Calculated properties

- gaseous SiHI2, name: diiodosilyl radical: B2GP-PLYP-D3(BJ)//ωB97X-D3(BJ) adiabatic ionization energy 7.32 eV
- N$_2$O/Ge(100)-p(2×2), clean surface with buckled dimers, molecular adsorbate, areal density 0.78 nm⁻²: r²SCAN+rVV10 (remark: this method missed its lab check; at best metastable, as a reacted form is lower in r2SCAN+rVV10) adsorption energy (negative if bound) -0.27 eV
- Co(CO)(NO)* on Al/Co-terminated CoAl(110): rev-vdW-DF2 C-O bond length within the adsorbate 1.25 Å, Co-N bond length within the adsorbate 1.74 Å, N-O bond length within the adsorbate 1.21 Å
- gaseous Ge(NH2)2⁺, doublet, cation of: diamidogermanium: ωB97X-D3(BJ) zero-point energy 1.395 eV, lowest harmonic wavenumber 170 cm-1, highest harmonic wavenumber 3647 cm-1
- transition structure for RuH(C$_6$H$_6$)(OH) formation from Ru(C$_6$H$_6$) and H$_2$O by gas-phase oxidative addition, reaction path with spin multiplicity 1: ωB97X-D3(BJ) O-H distance (breaking bond) 1.24 Å, O-H Mayer bond order (breaking bond) 0.45, Ru-O distance (forming bond) 2.11 Å, Ru-O Mayer bond order (forming bond) 0.43, Ru-H distance (forming bond) 1.68 Å, Ru-H Mayer bond order (forming bond) 0.55
- amorphous In$_2$O$_3$, O atom (bonded to 3 In; 2.87 Å from the defect) at interstitial H (charge -1; as H on metal; nearest metals In at 1.8 Å, In at 2.0 Å, In at 2.5 Å, In at 3.3 Å and In at 3.7 Å): LAK on r²SCAN geometries (remark: such values missed their lab check; a learned potential made the glass; usually not the lowest form at this charge) quadrupole coupling C_Q of ¹⁷O 4.97 MHz
- pristine W(110), Cl atom (in ClSi; bonded to Si) of reacted Si2Cl6 (split into ClSi (on W), Cl2Si (on W) and 3 × Cl (on W)), at a coverage of 0.88/nm²: r²SCAN ΔSCF on r²SCAN+rVV10 geometries (remark: its lab check passed, but had no case like this; other products may be lower) core-level Cl 2p3/2 binding energy (from the Fermi level, calibrated to one measured line) 199.01 eV
- one indium atom incorporated on the rhodium sublattice of RhAl at 4.3 Å below the Al/Rh-terminated (110) face: RPBE on rescaled rev-vdW-DF2 geometries (remark: the same calculation in rev-vdW-DF2 missed its lab check on pure metals) substitution energy (In taken from gaseous InH3 minus 3/2 H2, Rh returned to solid Rh) 2.24 eV